Computed values

Compound & System & Functional & Length of the H-Si bond anchoring it to the surface prior to recoil [angstrom] & Initial Bader charge of the H recoil atom [e] \\
\hline
bare p(2×2) buckled-dimer (100) surface of silicon modified by adding 6.8 hydrogen atoms per square nanometer & recoil ejection of H from the surface, kick along the outward normal to the H atom, which has 1 H-Si bond to the surface and is outermost, 1.18 nm² cell at 0 K & r2SCAN & 1.49 & -0.61 \\